Calculated properties

amorphous Ga-Zn oxide (Ga:Zn = 1:5), O atom (bonded to 1 Ga and 2 Zn; 3.17 Å from the defect) at an O vacancy holding one H (charge -1; as H on metal; the missing O was bonded to 4 Zn; nearest metals Zn at 1.6 Å, Zn at 1.8 Å, Zn at 1.8 Å, Zn at 2.5 Å and Zn at 3.4 Å) by r²SCAN (remark: such values missed their lab check; a learned potential made the glass; metals trap two of the electrons, and in HSE06 such forms are almost never as stable as charge +1) => ¹⁷O NMR quadrupolar coupling parameter C_Q 5.66 MHz, asymmetry parameter η of the electric field gradient tensor 0.39
diffusion of the pair of substitutional Al and a vacancy on Ta sites along the (10-13) twin boundary in WC-type TaN by PBEsol (remark: not checked against measurements) => Em along [1-210] 2.51 eV, Em along [30-3-2] 5.34 eV
isolated Ni adatom at the A-type step (square microfacet) of Au(111) by r2SCAN+rVV10 (remark: this method missed its lab check on metal adatoms) => ΔE_ads at the bottom of the step, from the free atom (negative for exothermic adsorption) -3.859 eV
Re (space group No. 194), indium impurity atoms dissolved by optB86b-vdW on r2SCAN geometries (remark: the same calculation in r2SCAN missed its lab check on differences between solutes) => equilibrium activation enthalpy of vacancy-assisted diffusion, with its most stable site as the zero of energy 4.73 eV
thermal ALD of NiSi on the nickel/silicon-terminated (111) face of NiSi with (TMEDA)NiCl2 in the first half-cycle and SiH2I2 in the second, doses: 10 Pa for 2 s then 100 Pa for 10 s, with 5 s purges, tmeda: tetramethylethylenediamine by a mean-field microkinetic model on rev-vdW-DF2 (worse than guessing on published processes) (remark: this model missed its lab check; growth from the precursor alone may be false; the model has no sink for the precursor's carbon, so any that stays limits growth; some by-products' volatility is assumed; a dose's limit may be the assumed depth at some temperatures; near this end, the deposit may be partly another silicide or the metal) => ALD window lower temperature limit, 50–400 °C scan 325 °C
gaseous CoCp(NMe3), name: (cyclopentadienyl)(trimethylamine)cobalt by PBE0-D3(BJ)//ωB97X-D3(BJ) (remark: not checked against measurements; the ion is at best metastable) => vertical detachment energy (VDE) of the anion as a loosely bound fragment complex 0.96 eV
TiC (space group No. 225), Os diffusion via vacancies, Ti sublattice, paired with V_Ti, rich limits at the elemental references or the onset of spontaneous vacancy formation, other compounds not considered by r²SCAN (remark: this method missed its lab check; a lower path may be missing; diffusion in real samples may be far faster) => Q with thermal equilibrium vacancies (Ti-rich limit) 10.80 eV, Q with thermal equilibrium vacancies (C-rich limit) 10.00 eV
interstitial O near the orthorhombic Hf0.5Zr0.5O2(100)/amorphous Al2O3 interface, 0.6 Å into the orthorhombic Hf0.5Zr0.5O2 from interface 1, bonded to 1 Al + 1 Hf + 1 O + 1 Zr at charge +2, bonded to 1 Al + 1 Hf + 1 Zr at charge -2 by HSE06 (remark: one site in one model; the defect moves or rebonds away from this site; this method missed its lab check; includes rebonding) => mass-weighted displacement ΔQ between charge states 0 and -2 19.9 amu^½ Å